| formula | case | functional | remark | C 1s BE (vs. E_vac of the adsorbate-free surface, one-point calibration to experiment) [eV] |
|---|---|---|---|---|
| OH-terminated α-cristobalite SiO2(101) bearing 4.9 single Si–OH groups per square nanometer | C atom (in a molecule with no bond to the surface; bonded to H and 2 C; one of 5 alike) of intact adsorbed benzaldehyde, coverage 0.61 per nm² | HSE06 ΔSCF on r²SCAN+rVV10 geometries | its lab check passed, but had no case like this | 290.61 |